ordered AlAs₀.₁₂₅P₀.₈₇₅ (space group P3m1, no. 156) / RPBE (remark: doubtful: it includes the strain energy of another functional's geometry) / enthalpy of mixing ΔH_mix from the P63mc end members AlAs and AlP: 3.008 meV/atom